DFT results

Formula	System	Theory	Remark	BE(Hf 4f7/2) relative to E_vac of the surface prior to adsorption (single-line experimental calibration) [eV]
pristine monoclinic HfO2(-111)	surface Hf atom (bonded to 6 O, and to N of the adsorbate; 1.4 Å below the adsorbate-free surface's top heavy atom) beside intact adsorbed trisilylamine, at a coverage of 0.76/nm²	HSE06 ΔSCF on r²SCAN+rVV10 geometries	its lab check passed, but had no case like this; its calibration, in a metal, may not carry over; at best metastable, as a reacted form is lower; less sure for a transition metal in a compound	21.56